Simulation summary

1. fluorinated rutile SnO$_{2}$(110) (9.3 F/nm²), reaction Sn(NH2)* + F* + NH3(g) → Sn(NH2)2* + HF(g) at a top Sn atom (originally bonded to 5 O and 1 F), 1.29 nm² supercell: r2SCAN+rVV10 (remark: not checked against measurements; a state may be metastable; sensitive to the slab's thickness) reaction energy of the ligand uptake step 2.18 eV
2. GaF3(01-12) at its fivefold site, reaction Ga* + NMe3(g) → Ga(NMe3)* at a top Ga atom (originally bonded to 5 F), 2.01 nm² cell: RPBE//r2SCAN+rVV10 (remark: not checked against measurements) reaction energy of the ligand uptake step -0.52 eV
3. α-AlF3(01-12) at its sixfold site, reaction Al* + TMEDA(g) → Al(TMEDA)* (TMEDA = tetramethylethylenediamine) at a top Al atom (originally bonded to 6 F), 1.92 nm² cell: ωB97M-V//r2SCAN+rVV10 (remark: not checked against measurements) reaction energy of the ligand uptake step -3.02 eV
4. clean (100) surface of CaO, reaction CaCl2* + NH3(g) → CaCl2(NH3)* at a top Ca atom (originally bonded to 5 O), 1.37 nm² supercell: HSE06-D3(BJ)//r2SCAN+rVV10 (remark: not checked against measurements; a state may be metastable) reaction energy of the ligand uptake step -0.12 eV
5. clean anatase TiO$_{2}$ (101) slab, reaction Ti* + CF3COOH(g) → Ti(CF3COO)* + H* (on O) at a top Ti atom (originally bonded to 5 O), 1.55 nm² supercell: r2SCAN+rVV10 (remark: not checked against measurements) reaction energy of the ligand uptake step -1.54 eV
6. chlorinated monoclinic HfO2(-111), with 9.2 Cl per nm², reaction Hf(SCH3)2* + Cl* + CH3SH(g) → Hf(SCH3)3* + HCl(g) at a top Hf atom (originally bonded to 4 O and 3 Cl), 1.31 nm² cell: r2SCAN+rVV10 (remark: not checked against measurements; includes the strain of a crowded layer; may include a rearrangement of the surface) reaction energy of the ligand uptake step 0.36 eV
7. HfF$_{4}$(100) with a single HfF$_{4}$ unit added, reaction Hf(OCH3)3* + F* + CH3OH(g) → Hf(OCH3)4* + HF(g) at the added Hf atom (originally bonded to 6 F), 1.52 nm² supercell: RPBE//r2SCAN+rVV10 (remark: not checked against measurements) reaction energy of the ligand uptake step 1.26 eV
8. (111) BaF$_{2}$ surface, reaction BaH* + F* + H2(g) → BaH2* + HF(g) at a top Ba atom (originally bonded to 7 F), 1.48 nm² supercell: rev-vdW-DF2//r2SCAN+rVV10 (remark: not checked against measurements) reaction energy of the ligand uptake step 2.46 eV